First-principles data

We ran revPBE on Au4Co (P-1) (remark: doubtful: it includes the strain energy of another functional's geometry) and found that its formation enthalpy is 0.2 eV per atom.
When Ga2InAs2Sb (Imm2) (+2% isotropic strain within the (001) plane) is calculated with r²SCAN, the average volume per atom is 27 Å^3/atom.
We ran GGA-PBEsol on SnRuBa2O6 (P4/mmm) (+1% isotropic strain within the (001) plane) and found that its relative change in the (001) interplanar spacing is -0.621 %.
When CdZn2S2Se (I-4m2) (+1% uniaxial strain along [100]) is calculated with Stillinger-Weber (force field), the average volume per atom is 23 Å^3/atom.
When a sheet of MnSb2F12 (+1.5% uniaxial strain in its plane, at right angles to a shortest lattice vector) is calculated with GGA-PBEsol, the largest on-site spin moment is 4.143 Bohr magnetons, the elastic strain energy is 0.332 meV/atom and the uniaxial membrane stress (negative in compression) is 0.400 N/m.
When TiHf2S6 (C2/m) is calculated with r²SCAN+D3(BJ), the a is 18.45 Å, the length of lattice vector b is 3.556 Å, the unit cell dimension c is 5.802 Å, the density is 5.211 g cm⁻³, the mean nearest-neighbor separation is 2.474 Å and the β (conventional cell) is 90.08 deg.
We ran r²SCAN on PtNbSi (F-43m) (remark: doubtful: it includes the strain energy of another functional's geometry) and found that its formation enthalpy is -0.4 eV per atom.
When Sc3GaO6 (R-3) (under 12 GPa pressure) is calculated with HSE, the calculated E_g is 6.2 eV.
We ran GGA-PBE on Ga2B3N4P (Imm2) and found that its harmonic mean of the directional hole effective masses is 0.399 m0.
When ordered BaZr0.5Ti0.5O3 (Pmm2) (+1.5% [001] uniaxial strain) is calculated with LAK (remark: doubtful), the harmonic mean of the directional hole effective masses is 1.399 m0.
When Ga2S2Se (P-3m1) (at 1 GPa) is calculated with PBE+D3(BJ), the average volume per atom is 22 Å^3/atom.
When InAl2PAs2 (Imm2) is calculated with GGA-PBE, the density is 3.970 g cm⁻³, the mean nearest-neighbor separation is 2.445 Å, the a is 4.108 Å, the length of lattice vector b is 12.26 Å, the unit cell dimension c is 5.805 Å and the mean distance between the indium site and the 4 closest atoms is 2.619 Å.